Simulation summary

At the HSE06 ΔSCF on r2SCAN+rVV10 geometries level, a Cl atom (in Cl2MoO2; bonded to Mo; accepting an H bond from O; one of 2 alike) of reacted MoO2Cl2 (inserted into a surface Si-Si bond) on Si(100)-(2×1), with one OH and one H on each dimer, and every OH on the same side of the row (coverage 0.85 per nm²) (remark: its lab check passed, but had no case like this; other products may be lower; less sure, as electrons probably drifted into a level that the hole pulls down) shows an EB(Cl 2p3/2) (adsorbate-free surface E_vac = 0, calibrated to one experimental line) of 203.05 eV.
According to PBEsol ΔSCF on r2SCAN+rVV10 geometries, a Cl atom (bonded to 3 Cu of the surface) of adsorbed atomic Cl on pristine Cu(111) (adsorption density 1.14 nm⁻²) has a Cl 2p3/2 core-level binding energy relative to EF (calibrated against one experimental peak) of 198.41 eV.
According to PBEsol ΔSCF on r2SCAN+rVV10 geometries, a Cl atom (in Cl2Ta; bonded to Ta) of the adsorbed product of the step O-H* + (O)2TaCl3* → (O)3TaCl2* + HCl (earlier: TaCl5 binds at O-H and loses Cl as HCl, then the grafted group loses Cl as HCl to another O-H) on OH-terminated amorphous SiO₂ (4.1 OH nm⁻²) (adsorption density 0.69 nm⁻²) (remark: its lab check passed, but had no case like this; one small patch, and a learned potential made the glass; the surface is metastable, as it has a lower form; the product may have lower forms) has an EB(Cl 2p3/2) (adsorbate-free surface E_vac = 0, calibrated to one experimental line) of 205.71 eV.
According to PBEsol ΔSCF on r2SCAN+rVV10 geometries, a Cl atom (in Cl4Ta; bonded to Ta, and to Mo of the surface) of reacted TaCl5 (split into Cl4Ta (on Mo and O) and Cl (on Mo)) on Mo(110)-(2×1)-O (θ = 1/2, 3-fold hollow sites) (adsorption density 0.89 nm⁻²) (remark: its lab check passed, but had no case like this; other products may be lower) has a Cl 2p3/2 core-level binding energy relative to EF (calibrated against one experimental peak) of 199.00 eV.